DFT results

r²SCAN+rVV10 predicts that the reaction Ru(EtCp)(dmpd) → C14H19Ru* + H* (by C-H scission; Ru(EtCp)(dmpd) = (2,4-dimethylpentadienyl)(ethylcyclopentadienyl)ruthenium) on bare Cu(111) (0.88 nm² cell) (remark: crowded by its periodic images) has a qB(reacting Cu, TS) from Bader charge analysis of 0.21 e, a qB(reacting C, TS) from Bader charge analysis of -0.31 e and a qB(reacting H, TS) from Bader charge analysis of -0.09 e.